## HfAgZn in P-6m2, No. 187
LAK results
atomic volume: 18.6 Å³/atom

## SnCdHg3S5 in R3m, No. 160
SevenNet-l3i5+D3(BJ) (machine-learned potential) results
atomic volume: 27.3 Å³/atom